Formula; Space group; Theory; Spin Hall conductivity in HSE06 [ħ/e S/cm]; Spin Hall conductivity in HSE06 with the spin along its own flow [ħ/e S/cm]
Y2Sc2Ga2O; #139; HSE06, intrinsic part, bands filled at 300 K; -49; 20